First-principles data

When ordered BeSe0.5S0.5 in I-42d (temperature: 300) is calculated with r²SCAN, the lattice thermal conductivity along the c axis at room temperature (BTE, r2SCAN) is 61.38 W/(m·K) and the relative increase in r²SCAN κ_lat at room temperature on removing phonon-isotope scattering is 20.3 %.

We ran r²SCAN on CuRhO2 in P6_3/mmc and found that its crystal density is 7.04 g/cm³, its E_hull (compound itself excluded from the hull) is -36 meV/atom and its cohesive energy per atom is 4.54 eV per atom.

Experimentally, NiAl (Pm-3m) has a formation enthalpy of -28.3 kcal/mol (CsCl type, 298 K). We ran r²SCAN on B2 NiAl in Pm-3m and found that its formation energy from the elements is -0.68 eV per atom.

When Na14Cu7Ti5Sn2O28 in P2/m is calculated with r²SCAN+U, the calculated electronic band gap Eg with SOC included is 1.63 eV.

We ran HSE06+D3 on TlTiTaO5 in Pnma and found that its volume is 14.7 Å³/atom.

When NiV2O6 in C2/m is calculated with derived from displacements and Berry phases for the dielectric response (r²SCAN+U), the lowest IR-active phonon frequency is 137 cm^-1.

We ran r²SCAN on a (001)-oriented Ni3CdZn2Al12 surface in I4/mcm (no spin) and found that its γ_surf is 0.91 J/m2.

We ran HSEsol on MgTe2 in Pnnm and found that its calculated energy band gap is 1.40 eV.

When Cu2CdGeSe2S2 in C2 is calculated with HSE, the calculated Eg^dir is 1.20 eV.

When Rb2Mo3O10 in C2/c is calculated with r²SCAN, the volume is 17.6 Å³/atom.

We ran r²SCAN+rVV10 on ordered Ge0.75Si0.25O2 in Cmmm and found that its volume is 8.9 Å³/atom.

When NaZn2Cr2O10H3 in C2/m is calculated with the Bethe-Salpeter equation (on r²SCAN's bands), the BSE-calculated electron–hole binding energy of the lowest-lying spin-singlet exciton is 1.585 eV, the energy separation from S1 to the first bright excitonic state is 420 meV, the E(first non-dark singlet) − E(S1) is 17 meV, the total oscillator strength density of the lowest-lying bright exciton is 0.34 per nm³, the oscillator strength f of the lowest-energy bright exciton, maximized over light polarization is 1.0 per nm³ and the singlet–triplet exchange splitting of the lowest exciton is 396.9 meV.

We ran r²SCAN on a (010)-oriented Gd6Si3B surface in Amm2 and found that its work function is 3.02 eV.

We ran r²SCAN on a (110)-oriented TlNi2O4 surface in Fd-3m and found that its γ_surf is 1.01 J/m2.

We ran r²SCAN+rVV10 on SrPdO3 in Pnma and found that its formation energy from the elements is -1.66 eV per atom.

When the (111) surface of CdCr2Te4 in Fd-3m is calculated with r²SCAN, the γ_surf is 0.56 J/m2.